Simulation summary

Cu3Au-type LiAu3; DFT-PBEsol; elastic constant C44: 46.76 GPa; Voigt-Reuss-Hill Poisson ratio ν_VRH: 0.375; polycrystalline P-wave velocity: 3.360 km/s; S-wave velocity of the polycrystalline material: 1.502 km/s; elastic-constant Debye temperature TD: 201.1 K